{"compound": "wurtzite CdS (P6₃mc) with an In-for-Cd substitution of 6.25%, 1.2×10²¹ per cm³", "system": "periodically arranged neutral impurities, cell dimensions from r2SCAN+rVV10 for the undoped crystal, no spin-orbit interaction", "method": "HSE06 on r²SCAN geometries", "remark": "this method missed its lab check", "theoretical doping-induced band gap change between the host-like band edges [eV]": -0.282}
{"compound": "F-43m InAs host with chlorine incorporated at 3.12% of the arsenic lattice positions (5.6×10²⁰ cm⁻³)", "system": "periodic array of neutral dopants, at the undoped r2SCAN+rVV10 lattice, site symmetry mm2, no spin-orbit coupling", "method": "TASK on r²SCAN geometries", "remark": "not checked against measurements; the host is distorted throughout the cell; other states lie between the host-like edges", "theoretical doping-induced band gap change between the host-like band edges [eV]": 0.284}
{"compound": "InP (F-43m) with Hg on 1.56% of the In sites (3.1×10²⁰ cm⁻³)", "system": "periodic array of neutral dopants, at the undoped r2SCAN+rVV10 lattice, no spin-orbit coupling", "method": "DFT-r2SCAN", "remark": "the same calculation in HSE06 missed its lab check", "theoretical doping-induced band gap change between the host-like band edges [eV]": -0.062}
{"compound": "cadmium-doped GaAlAs₂ (P-4m2) containing 6.8×10²⁰ cm⁻³ of substitutional Cd_Ga (6.25% of that sublattice)", "system": "ordered alloy, periodic dopants in charge state q = 0, undoped lattice parameters from r2SCAN, w/o SOC", "method": "HSE06 on r²SCAN geometries", "remark": "this method missed its lab check", "theoretical doping-induced band gap change between the host-like band edges [eV]": -0.059}
{"compound": "In₂O₃:Br (Ia-3, 4.17% of O sites, [Br] = 1.9×10²¹ cm⁻³)", "system": "periodic neutral impurities, r2SCAN lattice of the undoped host, spin-orbit coupling neglected", "method": "HSE06 on r²SCAN geometries", "remark": "this method missed its lab check", "theoretical doping-induced band gap change between the host-like band edges [eV]": -0.142}
{"compound": "Zr-substituted Zn₂SnO₄ (P₄₁₂₂) (3.12% Zn-site substitution, [Zr] = 7.7×10²⁰ cm⁻³)", "system": "ordered array of neutral impurities, 6 nearest-neighbor O, pure host's r2SCAN lattice, local symmetry 2, spin-orbit coupling neglected", "method": "LAK on r²SCAN geometries", "remark": "the same calculation in HSE06 missed its lab check; another form is close in energy, and other methods may prefer it", "theoretical doping-induced band gap change between the host-like band edges [eV]": -0.024}
{"compound": "CdTe (F-43m) with As on 3.12% of the Te sites (4.5×10²⁰ cm⁻³)", "system": "periodic array of neutral dopants, at the undoped r2SCAN+rVV10 lattice, no spin-orbit coupling", "method": "TASK on r²SCAN geometries", "remark": "the same calculation in HSE06 missed its lab check", "theoretical doping-induced band gap change between the host-like band edges [eV]": -0.066}
{"compound": "GaAs (F-43m) with Sc on 6.25% of the Ga sites (1.4×10²¹ cm⁻³)", "system": "periodic array of neutral dopants, at the undoped r2SCAN lattice, no spin-orbit coupling", "method": "DFT-r2SCAN", "remark": "the same calculation in HSE06 missed its lab check", "theoretical doping-induced band gap change between the host-like band edges [eV]": 0.297}
{"compound": "beryllium-doped GaAlAs₂ (P-4m2) containing 3.4×10²⁰ cm⁻³ of substitutional Be_Ga (3.12% of that sublattice)", "system": "ordered alloy, periodic dopants in charge state q = 0, undoped lattice parameters from r2SCAN, w/o SOC", "method": "LAK on r²SCAN geometries", "remark": "the same calculation in HSE06 missed its lab check", "theoretical doping-induced band gap change between the host-like band edges [eV]": 0.000}
{"compound": "Si-substituted α-Ga₂O₃ (R-3c) ([Si] = 1.3×10²¹ cm⁻³, 3.12% of Ga sites)", "system": "periodic neutral impurities, r2SCAN lattice of the undoped host, spin-orbit coupling neglected", "method": "HSE06 on r²SCAN geometries", "remark": "this method missed its lab check", "theoretical doping-induced band gap change between the host-like band edges [eV]": -0.183}
{"compound": "HfS₂ (P-3m1) with 5.56% N substitution for S (1.7×10²¹ cm⁻³)", "system": "periodically doped bulk layered solid, neutral dopants, cell held at the pristine r2SCAN+rVV10 size and shape, no spin-orbit interaction", "method": "r²SCAN on r²SCAN+rVV10 geometries", "remark": "the same calculation in HSE06 missed its lab check", "theoretical doping-induced band gap change between the host-like band edges [eV]": 0.265}
{"compound": "CdSe:Br (wurtzite, P6₃mc) with Br replacing 1.39% of the Se atoms (2.4×10²⁰ cm⁻³)", "system": "periodically arranged neutral impurities, cell dimensions from r2SCAN+rVV10 for the undoped crystal, no spin-orbit interaction", "method": "LAK on r²SCAN geometries", "remark": "the same calculation in HSE06 missed its lab check", "theoretical doping-induced band gap change between the host-like band edges [eV]": -0.007}
{"compound": "germanium-doped InAlP₂ (P-4m2) containing 6.8×10²⁰ cm⁻³ of substitutional Ge_Al (6.25% of that sublattice)", "system": "ordered alloy, periodic dopants in charge state q = 0, undoped lattice parameters from r2SCAN, w/o SOC", "method": "LAK on r²SCAN geometries", "remark": "not checked against measurements; other states lie between the host-like edges", "theoretical doping-induced band gap change between the host-like band edges [eV]": -0.010}
{"compound": "3C-SiC (F-43m) at a substitutional S doping level of 7.6×10²⁰/cm³ (1.56% of Si sites)", "system": "ordered neutral dopants, r2SCAN lattice parameters of the pristine host, site symmetry -43m, spin-orbit coupling neglected", "method": "TASK on r²SCAN geometries", "remark": "the same calculation in HSE06 missed its lab check; another form is close in energy, and other methods may prefer it", "theoretical doping-induced band gap change between the host-like band edges [eV]": -0.102}
{"compound": "heavily P-doped γ-InSe (R3m), [P] = 1.1×10²¹ cm⁻³ (6.25% of Se sites)", "system": "bulk van der Waals crystal, ordered neutral dopants on the site next to 3 In in the layer's lower half along z, lattice fixed at undoped-host r2SCAN+rVV10 values, 3m site, without spin-orbit coupling", "method": "LAK on r²SCAN+rVV10 geometries", "remark": "the same calculation in HSE06 missed its lab check; another form is close in energy, and other methods may prefer it", "theoretical doping-induced band gap change between the host-like band edges [eV]": -0.133}
{"compound": "heavily boron-doped AlN (P63mc, 2.78% of the aluminum replaced, 1.3×10²¹ dopant atoms/cm³)", "system": "periodic neutral impurities, r2SCAN lattice of the undoped host, spin-orbit coupling neglected", "method": "TASK on r²SCAN geometries", "remark": "the same calculation in HSE06 missed its lab check", "theoretical doping-induced band gap change between the host-like band edges [eV]": -0.156}